Calculated properties

## gaseous furan
binary-encounter-Bethe (BEB) theory on G0W0 levels//ωB97X-D3(BJ) results
remark: this method missed its lab check
maximum total EI cross section: 10.6 Å²

## gaseous GeHF, name: fluorogermylene
binary-encounter-Bethe (BEB) theory on G0W0 levels//ωB97X-D3(BJ) results
remark: this method missed its lab check
maximum total EI cross section: 4.98 Å²

## gaseous Ti(OEt)4, name: tetraethoxotitanium
binary-encounter-Bethe (BEB) theory on G0W0 levels//ωB97X-D3(BJ) results
remark: not checked against measurements
maximum total EI cross section: 34.9 Å²
electron kinetic energy at the ionisation cross-section peak (E_peak): 80 eV

## gaseous Ta(NtBu)(NH2)2, name: diamido(tert-butylimido)tantalum
binary-encounter-Bethe (BEB) theory on G0W0 levels//ωB97X-D3(BJ) results
remark: not checked against measurements
maximum total EI cross section: 26.3 Å²
electron kinetic energy at the ionisation cross-section peak (E_peak): 70 eV

## gaseous MgH(OEt), name: ethoxohydridomagnesium
binary-encounter-Bethe (BEB) theory on Hartree-Fock orbitals with an ωB97M-V threshold results
remark: this method missed its lab check
maximum total EI cross section: 10.2 Å²

## gaseous GaH2Cl, name: chlorodihydridogallium
binary-encounter-Bethe (BEB) theory on G0W0 levels//ωB97X-D3(BJ) results
remark: this method missed its lab check
maximum total EI cross section: 7.29 Å²

## gaseous Cr(C6H6)(CO)2, name: (benzene)dicarbonylchromium
binary-encounter-Bethe (BEB) theory on Hartree-Fock orbitals with an ωB97M-V threshold results
remark: not checked against measurements; a ground state's spin is unsure
maximum total EI cross section: 20.7 Å²
electron kinetic energy at the ionisation cross-section peak (E_peak): 83 eV

## gaseous Fe(OH), name: hydroxoiron
binary-encounter-Bethe (BEB) theory on G0W0 levels//ωB97X-D3(BJ) results
remark: not checked against measurements; a ground state's spin is unsure
maximum total EI cross section: 6.26 Å²
electron kinetic energy at the ionisation cross-section peak (E_peak): 86 eV

## gaseous TaCl2I, name: dichloroiodotantalum
binary-encounter-Bethe (BEB) theory on G0W0 levels//ωB97X-D3(BJ) results
remark: not checked against measurements; a ground state's spin is unsure
maximum total EI cross section: 17.5 Å²
electron kinetic energy at the ionisation cross-section peak (E_peak): 61 eV

## gaseous FeCl(CO)2, name: dicarbonylchloroiron
binary-encounter-Bethe (BEB) theory on G0W0 levels//ωB97X-D3(BJ) results
remark: not checked against measurements; a ground state's spin is unsure
maximum total EI cross section: 13.2 Å²
electron kinetic energy at the ionisation cross-section peak (E_peak): 89 eV

## gaseous Ir(SiH3)(CO)4, name: tetracarbonyl(silyl)iridium
binary-encounter-Bethe (BEB) theory on G0W0 levels//ωB97X-D3(BJ) results
remark: not checked against measurements
maximum total EI cross section: 22.0 Å²
electron kinetic energy at the ionisation cross-section peak (E_peak): 82 eV

## gaseous SbH(tBu)2, name: bis(tert-butyl)hydridoantimony
binary-encounter-Bethe (BEB) theory on Hartree-Fock orbitals with an ωB97M-V threshold results
remark: this method missed its lab check
maximum total EI cross section: 26.2 Å²

## gaseous InH3(C2H4), name: (ethylene)trihydridoindium
binary-encounter-Bethe (BEB) theory on G0W0 levels//ωB97X-D3(BJ) results
remark: this method missed its lab check
maximum total EI cross section: 11.2 Å²

## gaseous Sb(vinyl)2, name: divinylantimony
binary-encounter-Bethe (BEB) theory on G0W0 levels//ωB97X-D3(BJ) results
remark: this method missed its lab check
maximum total EI cross section: 15.8 Å²

## gaseous [GaF3]2, name: gallium trifluoride dimer
binary-encounter-Bethe (BEB) theory on G0W0 levels//ωB97X-D3(BJ) results
remark: this method missed its lab check
maximum total EI cross section: 11.8 Å²

## gaseous AlHF, name: fluorohydridoaluminium
binary-encounter-Bethe (BEB) theory on Hartree-Fock orbitals with an ωB97M-V threshold results
remark: this method missed its lab check
maximum total EI cross section: 4.36 Å²